| Formula | Case | Functional | Remark | Effective coordination number (ECoN) of cation layer 7 from the positive polar face | Effective coordination number (ECoN) of cation layer 8 from the positive polar face |
|---|---|---|---|---|---|
| unsupported (101) nanosheet comprising 8 cationic layers of orthorhombic Pca21-HfO2 | polar axis c, at -1.5% biaxial strain, with 1 × (OH⁻ added on the positive face and H⁺ added on the negative face) per 35 Å² cell | r²SCAN+rVV10 | not checked against measurements | 6.4 | 5.2 |